With r²SCAN+rVV10, we obtain for the reaction O-HfCl3* + MeNH2 → O-HfCl2(NHMe)* + HCl (co-reactant's ligand exchange; following O-H* + HfCl4 → O-HfCl3* + HCl; the grafted Hf is bonded to one O and one OH of the surface) on α-cristobalite SiO₂(101) with single silanols (one OH per surface Si) at 4.9 per nm² (1.63 nm² simulation cell) (remark: not checked against measurements) a ΔE_ads before reaction (negative if bound) of -1.36 eV, an energy change on going from the separated reactants to the separated products of 0.90 eV, an overall reaction energy at the best site found, separated reactants to separated products of 0.77 eV, an energy change from separated reactants to products still adsorbed on the surface of 0.57 eV and an energy of desorption of the gaseous product of 0.32 eV.
With HSE06 hybrid DFT, we obtain for a Ga atom (bonded to 3 O at 1.93 to 2.09 Å and 2 As at 2.58 to 2.64 Å; 0.1 Å into the GaAs from the interface) in a stack of Al₂O₃/GaAs(001) stack (Ga-terminated substrate) (remark: one small model of the interface) a ground-state IAO charge of Ga of 0.82 e.
With HSE06 on r²SCAN geometries, we obtain for the nearest metal to an H on metal at an O vacancy holding two H (charge +2) in low-density amorphous InGaZnO₄ (5.24 g/cm³) (remark: such values missed their lab check; a learned potential made the glass; some sites include a lasting rearrangement of the glass) an average magnitude of C_Q(⁷¹Ga) over 6 such Ga sites of 14.7 MHz, an absolute ⁷¹Ga C_Q (lowest of 6 sites where that metal is Ga) of 9.8 MHz, an absolute ⁷¹Ga C_Q (highest of 6 sites where that metal is Ga) of 22.7 MHz and a 1σ site-to-site scatter of the unsigned ⁷¹Ga quadrupole coupling C_Q (e²qQ/h) for 6 sites where the atom in question is Ga of 5.6 MHz.
With r²SCAN+rVV10, we obtain for a shorted metal-ferroelectric-metal structure of Pca2_1 Hf₀.₅Zr₀.₅O₂(001) with Mo(110) as top and bottom electrodes (8 cation planes thick, ordered alloy, bcc Mo strained to fit the film, abrupt single-domain model, polarization counted from cubic fluorite, with 1/2 O removed and 1/2 N added for each outermost cation at its top interface, polarized away from the top interface, planes counted from the interface that the polarization points away from) (remark: not checked against measurements) a DOS at the Fermi level in cation layer 1 of 0.079 per eV per cation, a DOS at the Fermi level in cation layer 2 of 0.0059 per eV per cation, a DOS at the Fermi level in cation layer 3 of 0.00040 per eV per cation, a DOS at the Fermi level in cation layer 4 of 3e-05 per eV per cation, a DOS at the Fermi level in cation layer 5 of 4.6e-05 per eV per cation and a DOS at the Fermi level in cation layer 6 of 0.00066 per eV per cation.
With DFT (PBEsol), we obtain for a W-vacancy complex in Au (most stable configuration on the diffusion path) (remark: this method missed its lab check) a lowest eigenvalue of the elastic dipole tensor (positive for lattice expansion) of -9.3 eV, a median of the three elastic dipole tensor eigenvalues (positive when the crystal tends to expand) of -8.9 eV and a P1 (elastic dipole principal values ordered P1 ≥ P2 ≥ P3, positive for dilatation of the crystal) of -8.9 eV.
With ωB97M-V//r²SCAN+rVV10, we obtain for an inhibitor layer of benzenethiol (bound by PhSH + OH* → C6H5S* + H2O) on amorphous HfO2 with 6.7 OH per nm² (1.19 nm² cell) (remark: r2SCAN+rVV10 missed its lab check on layers' densities and losses; one patch of a glass that a learned potential made; the full layer is unfavourable at 200 °C and 100 Pa) a differential reaction energy per molecule between coverages of 3.3 and 4.2 nm⁻² of 0.39 eV and a differential reaction energy per molecule between coverages of 4.2 and 5 nm⁻² of 1.34 eV.
With ωB97M-V//r²SCAN+rVV10, we obtain for the etch step *TiF + *O + HF(g) + HF(g) → *TiF-F + *O-H + HF(g) (HF splitting its H-F bond over TiF and O, with a second HF as the proton's relay) on rutile TiO₂(110) after surface fluorination to a terminal F coverage of 5.2/nm² and a bridging F coverage of 5.2/nm² (in-plane supercell area: 1.15 nm2) (remark: not checked against measurements; sensitive to the slab's thickness; the surface is metastable, as it has a lower form) a co-adsorption energy of both molecules before reaction (negative if bound) of -0.64 eV, an energy change of reaction, separated reactants to products after desorption of 0.74 eV and a reaction energy with products still adsorbed, relative to the separated reactants of 0.40 eV.
Calculations on a substrate-free ZrO₂ film with a thickness of 6 cation layers, cut parallel to the (100) plane of the polar Pca21 crystal (polar axis c, 1×2 cell, bare, doped with 1 Si for Zr per 51 Å² cell, dopants in the outermost cation layer) with LDA on r²SCAN+rVV10 geometries (remark: the same calculation in r2SCAN+rVV10 missed its lab check; includes the doped film's leaving its phase with the dopants in the middle) yield a ΔE_seg of Si from the film centre (favourable if < 0) of -0.444 eV per Si.
Calculations on the dissociation of GeS₂ into GeS and S in the gas phase with PBE0-D3(BJ)//ωB97X-D3(BJ) (remark: not checked against measurements) yield a dissociation energy at 0 K of 2.80 eV.
With DFT (PBEsol), we obtain for wz-AlN with a cation-site Sc concentration of 16.7% ((0001) growth plane, +2% biaxial strain, disorder represented by a single quasi-random Al₄₀Sc₈N₄₈ supercell) (remark: the same calculation in r2SCAN+rVV10 missed its lab check) a kt2 (electromechanical coupling) of 24.1 %.
Calculations on a Na interstitial defect in GaAs (charge state +1, free-carrier scattering neglected, defect concentration 1 × 10²⁰ cm⁻³) with HSE06 (partly with r²SCAN force constants) + T-matrix and Boltzmann transport (remark: the same calculation in r2SCAN missed its lab check on dopants that give free carriers; the defect's scattering is probably a little low) yield an average inverse relaxation time for phonon-defect scattering at 0.5 THz of 0.0091 ns⁻¹, an average inverse relaxation time for phonon-defect scattering at 1 THz of 0.19 ns⁻¹, an average inverse relaxation time for phonon-defect scattering at 1.5 THz of 1.4 ns⁻¹, an average inverse relaxation time for phonon-defect scattering at 2 THz of 16 ns⁻¹, an average inverse relaxation time for phonon-defect scattering at 3 THz of 68 ns⁻¹ and an average inverse relaxation time for phonon-defect scattering at 4 THz of 20 ns⁻¹.
Calculations on the dissociation step *CH₃N(CH)CH → *CH₃NCH + *CH on the (110) facet of RhAl terminated by both Al and Rh with harmonic transition-state theory on RPBE//rev-vdW-DF2 yield a log10 of the forward rate constant in s⁻¹ at 200 °C of 3.3, a log10 of the forward rate constant in s⁻¹ at 300 °C of 5.1, a log10 of the forward rate constant in s⁻¹ at 400 °C of 6.4 and a log10 of the reverse reaction rate per site in s⁻¹ at unit coverages and 300 °C of 4.4.
With PBEsol on r²SCAN geometries, we obtain for Mg on Ni's site in NiAl (space group Pm-3m) (remark: not checked against measurements) a dissolution energy of Mg with elemental bulk Mg and Ni as reference states of 2.16 eV.
With LAK, we obtain for CsCl-type OsAl (after r2SCAN structural relaxation) a mean Fermi velocity vF of 8.34 ×10⁵ m/s.
With r2SCAN meta-GGA, we obtain for a pair made of a H interstitial defect and a vacant Ga site in GaN (charge -2, Cs symmetry, local vibrational mode: the 2nd highest of 4, a bend or wag of H across its bond to N) a fraction of the mode's kinetic energy localized on the defect's H atom of 0.90, a normalized kinetic energy distribution (KED) weight in the mode for a neighboring N atom 1.03 Å away from the defect's H of 0.08 and a vibration angle of the defect's H atom with respect to the c-axis of 20 °.
Calculations on interstitial oxygen in amorphous indium gallium zinc oxide (In:Ga:Zn = 2:1:2) (peroxo site, q = 0 geometry: d(O–Ga) = 2.05 Å, d(O–In) = 2.24 Å, d(O′–Ga) = 1.91 Å, d(O′–In) = 2.21 Å) with DD-PBE0 (remark: a learned potential made the glass; not checked against measurements, and a related check on crystals missed; one site in one model) yield an E_CBM - E(0/-2) of 1.07 eV and an E(0/-2) - E_VBM of 2.15 eV.
With r²SCAN+rVV10, we obtain for Mo_5 on clean TiC(100) (before reaction with the surface) (remark: this method missed its lab check; the program warned about an electronic state) an energy of the heaped or upright form less the flat-lying form of -0.12 eV.
Calculations on H₂O on 1L h-BN, free-standing (molecular adsorption, coverage 0.74 nm⁻²) with HSE06-D3//r²SCAN+rVV10 (remark: not checked against measurements) yield an adsorption energy E_ads (negative = exothermic) of -0.13 eV.
Calculations on gaseous EtOH (name: ethanol) with ωB97M-V//ωB97X-D3(BJ) yield a vertical ionization energy of 10.61 eV and an AIE of 10.17 eV.
Calculations on an O atom (bonded to 1 Ga and 3 Zn; 3.10 Å from the defect) at an O vacancy holding one H (charge +1; as H on metal; the missing O was bonded to 1 In, 1 Ga and 2 Zn; nearest metals Ga at 1.7 Å, In at 2.2 Å, Zn at 2.9 Å, Zn at 3.0 Å and Zn at 3.0 Å) in a-In–Ga–Zn–O with cation ratio In:Ga:Zn = 3:1:2 with r2SCAN meta-GGA (remark: not checked against measurements; a learned potential made the glass; includes a lasting rearrangement of the glass; without the cell's charged background, about 0.2 eV higher per unit of positive charge; with the core hole its sign may differ) yield an initial-state O 1s binding energy relative to the average for oxygen in the defect-free film of 0.31 eV and an O 1s binding energy shift in the initial-state approximation, relative to the same atom without the defect of -0.08 eV.
With ωB97M-V//ωB97X-D3(BJ), we obtain for the gas-phase dissociation i-C3F7CN⁻ (much stretched) → CF3CF(CF2)CN⁻ (much stretched) + F (parent molecule: heptafluoroisobutyronitrile) (remark: not checked against measurements) an E_diss at 0 K of 3.75 eV.
Calculations on Sc substituting for In at the (111) coherent twin boundary in InP (space group F4̄3m, No. 216) (rotation-type twin, net charge 0, vs. the equivalent bulk site) with PBEsol on rescaled r²SCAN geometries (VASP) (remark: not checked against measurements) yield a relative energy of the site in a hexagonally stacked layer 1.3 Å from the fault centre towards the anion-terminated face of -0.036 eV and a site energy at 2.1 Å from the fault center toward the cation face (cubic stacking) of -0.023 eV.
With RPBE ΔSCF on r²SCAN+rVV10 geometries, we obtain for a surface Rh atom (bonded to 9 Rh, and to P of the adsorbate; level with the adsorbate-free surface's top heavy atom; one of 2 alike) beside reacted PCl3 (split into P (on Rh) and 3 × Cl (on Rh)) on pristine Rh(111) (coverage = 1.01/nm2) (remark: its lab check passed, but had no case like this; other products may be lower) a binding energy of the Rh 3d5/2 photoemission line (zero at the Fermi level, calibrated using one measured line) of 307.04 eV and a ΔBE(Rh 3d5/2) vs. the substrate peak of -0.18 eV.
Calculations on the initial uptake of HfCl4 after the inhibitor bis(dimethylamino)dimethylsilane (100 Pa; a full layer wherever it stays) on bare Cu(111) versus amorphous HfO2 with 6.7 OH per nm² (precursor at 10 Pa) with transition-state theory on r²SCAN+rVV10 (no better than guessing on published processes) (remark: this method missed its lab check on sticking probabilities; first steps on ideal surfaces, not a film's selectivity; one patch of a glass that a learned potential made; the limits are for a further step that takes 1 s or no time; this approach missed its lab check on selectivity; uptake on HfO2 may be too high) yield a lower limit of log_10[R_uptake(Cu(111))/R_uptake(HfO₂)] at 150 °C of -3.0, a lower limit of log_10[R_uptake(Cu(111))/R_uptake(HfO₂)] at 250 °C of -5.5, a lower limit of log_10[R_uptake(Cu(111))/R_uptake(HfO₂)] at 350 °C of -7.1, an upper bound of log_10(r_Cu(111)/r_HfO₂), r = uptake rate, at 150 °C of 0.0, an upper bound of log_10(r_Cu(111)/r_HfO₂), r = uptake rate, at 250 °C of 0.0 and an upper bound of log_10(r_Cu(111)/r_HfO₂), r = uptake rate, at 350 °C of 0.1.
Calculations on Co on the Al site at the Σ3 (112)[11̄0] symmetric tilt grain boundary of CsCl-type RuAl (boundary loaded with 1.15 solute atoms per nm²) with LDA + Landauer transport (remark: the same calculation in r2SCAN missed its lab check on pure metals' clean boundaries; what a magnetic solute adds depends strongly on the functional; the functionals differ on the solute's moment; may not be converged; its magnetic state is unsure) yield a solute-induced increase in specific grain boundary resistance of 0.195 fΩ m², an AR of 0.813 fΩ m², a mean electron reflectance of 52.6 % and a ballistic Landauer conductance per unit area of 0.6470 ×10¹⁵ S/m².
With TASK on r²SCAN geometries, we obtain for P-4m2 Si₃Ge with 3.8×10²⁰ Al atoms/cm³ occupying 1.04% of the Si positions (ordered alloy, periodic array of neutral dopants, site beside 2 Si and 2 Ge, at the undoped r2SCAN lattice, site symmetry mm2, no spin-orbit coupling) (remark: the same calculation in HSE06 missed its lab check; another form is close in energy, and other methods may prefer it) a hole optical effective mass of 0.305 m_e and a bare plasma energy of 1.31 eV.
With r²SCAN ΔSCF on HSE06 geometries, we obtain for a Si atom (bonded to 3 N at 1.65 to 1.72 Å and 1 Si at 2.26 Å; 2.1 Å from the defect's centre; 5.0 Å into the amorphous Si3N4 from the interface at the N face (000-1) of GaN) at an N vacancy (charge +1; 5.1 Å into the amorphous Si3N4 from the interface at the Ga face (0001) of GaN) in a stack of Si₃N₄ on the polar planes of GaN (remark: atoms' shifts narrowly missed their lab check; one small model of the interface; includes a wider rearrangement of the stack; atoms move off their sites; the frozen core made Si's shifts 12% too large in test molecules) a Si 2p core-electron binding energy shift (ΔCEBE), zeroed at the interior average of the amorphous Si₃N₄ film without the defect of -0.27 eV.
With r²SCAN with HSE06 band edges + a hydrogenic model with r²SCAN's band mass, we obtain for a Cu interstitial defect in zincblende CdS (space group F4̄3m, No. 216) (remark: a lower state may be missing; less sure for a partly filled d or f shell) an E(+1/0) - E_VBM of 2.08 eV and an E_CBM - E(+1/0) of 0.03 eV.
With DD-PBE0, we obtain for F on O's site in amorphous In-Ga oxide (In:Ga = 2:1) (at an O site originally bonded to Ga at 1.84 Å, In at 2.11 Å, In at 2.20 Å, Fermi level at the conduction band minimum, against ½F2 and ½O2) (remark: a learned potential made the glass; not checked against measurements; one site in one model) a charged-state formation energy (q = +1) of -0.62 eV and a charged-state formation energy (q = -1) of 0.66 eV.
Calculations on the bond scission of adsorbed CHCHC(O)CHC that gives CCHC(O)CHC* and H* on ruthenium (0001) with r²SCAN+rVV10//rev-vdW-DF2 (remark: the same calculation in rev-vdW-DF2 missed its lab check) yield a forward activation barrier from the adsorbed reactant of 0.27 eV.
Calculations on Ir deposition on an Ir(111) substrate by thermal ALD with sequential exposures to IrCl(CO)₃ and then H₂O (doses: 10 Pa for 2 s then 100 Pa for 10 s, with 5 s purges) with a mean-field microkinetic model on rev-vdW-DF2 (worse than guessing on published processes) (remark: this model missed its lab check; the model has no sink for the precursor's carbon, so any that stays limits growth; no growth of Ir; that may be false, as this functional puts deposition too far uphill; not yet steady) yield a net Ir deposition per ALD cycle at 100 °C of 0.00 atoms/nm².
Calculations on an isolated pair of neutral V and Ni atoms (lowest electronic state found, relative to the separate atoms) with scalar-relativistic CCSD(T) (remark: not checked against measurements; less sure, as one determinant describes the pair poorly) yield an E_int at R = 1.6 Å of 0.964 eV, an E_int at R = 1.8 Å of -0.836 eV and an E_int at R = 2 Å of -1.464 eV.